Calculated properties

mercury zinc oxide (Hg₂ZnO₂) in C2, monoclinic by HSE06 -> calculated lowest direct bandgap 1.74 eV, calculated SOC-corrected band gap 0.31 eV
strontium scandium zirconium arsenide (SrScZrAs₃) in P2₁/m, monoclinic by derived from r2SCAN and from the RPA on formation and cohesion (on r2SCAN's orbitals) -> absolute deviation of the functional's formation energy E_f from the RPA value 0.11 eV/atom
aluminum hafnium vanadium oxide (AlHfVO₆) in P2/c, monoclinic by r2SCAN -> cell volume per atom 10.0 A^3/atom
In1 Sb1 Se5 Si1 in P2₁/c, monoclinic by r2SCAN+rVV10 -> calculated band-gap energy 1.59 eV
tetragonal zirconium(IV) oxide by r2SCAN -> bulk modulus 188 GPa [experiment: ZrO2 (phase not stated): bulk modulus = 212 GPa]
lanthanum iron carbide (LaFeC₂) in Cc, monoclinic by r2SCAN -> net magnetic moment μ 0.00 μ_B/atom
potassium mercury tin telluride (K₂HgSnTe₄) in I4̄2m, tetragonal by r2SCAN+rVV10 -> E_f -0.69 eV/atom
As1 Co1 O4 in I4₁md, tetragonal by r2SCAN+U -> bulk modulus 246 GPa
copper palladium oxide (Cu₇PdO₆) in C2/m, monoclinic by r2SCAN+U -> shear modulus G 21 GPa, Young's modulus E 60 GPa
(103)-oriented intermetallic Nb₂Fe surface in I4/mmm, tetragonal by PBEsol -> work function Φ 4.34 eV
cobalt nickel germanide (Co₅NiGe₃) in Pnma, orthorhombic by r2SCAN -> cell volume per atom 11.4 A^3/atom
Ir2MoO6 in P42/mnm, (111) surface by r2SCAN -> surface energy per unit area 1.68 J/m2
intermetallic MgIr₂Zn₅ in Pmm2, orthorhombic by r2SCAN -> theoretical density 10.02 g/cc, energy relative to competing phases 176 meV/atom, cohesive energy per atom 3.07 eV/atom, DOS at E_F 0.43 per eV per atom
HfW4C5 in P63/mmc by r2SCAN -> net magnetic moment μ 0.00 μ_B/atom
intermetallic Mn₄CuGa in P4/mmm, tetragonal by r2SCAN -> net magnetic moment μ 0.00 μ_B/atom
LaGaWO6 in P21/m by r2SCAN -> calculated lowest direct bandgap 3.48 eV
hafnium boride (Hf₅B₂) in Cmc2₁, orthorhombic by r2SCAN -> theoretical density 12.78 g/cc, energy relative to competing phases 8 meV/atom, cohesive energy per atom 6.76 eV/atom, DOS at E_F 0.38 per eV per atom
manganese chromium oxide (Mn₃CrO₆) in Ia3̄, cubic by r2SCAN+U -> cell volume per atom 10.4 A^3/atom
Ca5GeP2 in C2 by r2SCAN -> cell volume per atom 26.7 A^3/atom
Co1 Cr1 Fe1 Mn1 N4 in I4̄, tetragonal by r2SCAN -> E_f -0.35 eV/atom
Ge1 Si1 in Pmma, orthorhombic by r2SCAN+rVV10 -> net magnetic moment μ 0.00 μ_B/atom
tantalum gallium germanide (TaGa₂Ge₂) in P4mm, tetragonal by r2SCAN -> net magnetic moment μ 0.00 μ_B/atom
indium tantalum oxide (In₂TaO₅) in P1̄, triclinic by r2SCAN -> cell volume per atom 13.8 A^3/atom
rhenium manganese boride (ReMnB₄) in P6̄m2, hexagonal by r2SCAN -> net magnetic moment μ 0.00 μ_B/atom
Ba2 Ge1 O6 Sn1 in R3̄m, rhombohedral by r2SCAN -> E_f -2.44 eV/atom
Li3(B2H7)(BH4)2 in Cmmm by r2SCAN -> net magnetic moment μ 0.00 μ_B/atom
Mo1 N1 O7 Se1 in P2₁, monoclinic by r2SCAN+rVV10 -> net magnetic moment μ 0.00 μ_B/atom
intermetallic CaIrAl₂ in Cmcm, orthorhombic by r2SCAN -> bulk modulus 63 GPa
ScMn3P3 in P21/m by r2SCAN+rVV10 -> E_f -0.80 eV/atom
Gd1 N4 Nb1 Si1 in C2/c, monoclinic by r2SCAN+rVV10 -> cell volume per atom 13.6 A^3/atom
silver scandium ruthenium oxide (Ag₂ScRuO₅) in P1̄, triclinic by r2SCAN -> largest atom-resolved magnetic moment 1.47 Bohr magnetons, μ_0M_s 0.00 T, lowest energy among non-FM spin configurations, referenced to FM -29 meV per magnetic atom
antiperovskite Sc₃TlC by r2SCAN -> E_f -0.76 eV/atom